Simulation summary

Q: What does r²SCAN give for TlNa₂PSe₄ [I-42m]?
A: The lowest optical phonon frequency at Γ (imaginary shown as negative) is 24.37 cm-1, the one-third of the trace of the high-frequency dielectric tensor is 5.255, the static refractive index n(0) averaged over directions is 2.292 and the birefringence (ne − no) is 0.151.

Task: estimate the vdW-DF2 result for P₂Te₂S [R-3m] (remark: without LO-TO splitting).
Answer: highest Γ-point phonon frequency 294 cm-1